When the C(O)-Ga(Al) associate in α-Al2O3 (R-3c) (q = -1, S = 1/2, approximately C1 symmetry) is calculated with PBEsol on HSE06 geometries, the total spin population on the Al atoms is 0.09 electrons, the total spin population on the C atoms is 0.70 electrons, the total spin population on the Ga atoms is 0.02 electrons and the total spin population on the O atoms is 0.19 electrons.